First-principles data

CdSe2Te2Zn3 (010) surface (Cm), thickness t = 6.3 Å by r2SCAN → calculated smallest direct gap 2.385 eV
CuSiO3 (Pmma) by LDA (remark: not the ground state) → largest spin moment on one atom 0.616 μB
La3Pd4 (R-3), neutral missing Pd atom (V(Pd)) (site 1 of 3), 28-atom supercell by HSE06 → density of states within about 0.4 eV of the Fermi level 0.552 states/eV per atom
Co2In2LaY3 (Cm) by PBEsol → density of states within about 0.4 eV of the Fermi level 0.780 states/eV per atom, energy of mixing from La2CoIn and Y2CoIn in the Cmcm structure -0.721 meV/atom
BeCd3Se2Te2 (Cmm2) by HSE06 → mean distance from Te to its nearest neighbour 2.483 Å
AsPt10SbSc2 (I4/mmm) by r2SCAN (remark: doubtful: the average over energy may be far from the value at the Fermi level itself, and can even change the other way) → density of states within about 0.4 eV of the Fermi level 0.218 states/eV per atom
Ag4Au2Mn2Pd3 (C2/m) by PBEsol → density 12.14 g/cm³, mean distance to the nearest neighbour 2.764 Å, lattice constant a 8.807 Å, lattice constant b 3.957 Å, lattice constant c 10.26 Å, β of the conventional cell 106.3 °
AgCl3Na2 (110) surface (I4/mmm), thickness t = 11.1 Å by PBEsol → surface energy 0.2 J/m²
SrNiF4 (Cmc21), (010) surface, 21.5 Å film by LDA (remark: not the ground state) → largest spin moment on one atom 1.671 μB
Al3FeLa3Si2 (P31m) by r2SCAN → density of states within about 0.4 eV of the Fermi level 0.516 states/eV per atom
Ti2Pd2GaBi (I-42d) by PBEsol → electron effective mass 0.82 electron masses
GaIn7Se5Te3 (P3m1), neutral missing In atom (V(In)) (site 2 of 7), relative to the pure elements, supercell of 48 atoms by SevenNet-0 (machine-learned potential) (remark: doubtful: it includes the strain energy of another functional's geometry) → formation energy 0.7 eV
Ta2MoN3 (P-6m2), (11-20) surface, 7.3 Å film by PBEsol → density of states within about 0.2 eV of the Fermi level 0.430 states/eV per atom
Ba3O9ScTa2 (P-3m1), neutral missing Ta atom (V(Ta)), 30-atom supercell by WC → density of states within about 0.4 eV of the Fermi level 0.636 states/eV per atom
CrNb (Pm-3m) by r2SCAN+rVV10 → calculated band gap 0.0 eV
InMgNi2 (10-10) surface (P63/mmc), thickness t = 7.4 Å by PBEsol → surface energy 1.8 J/m²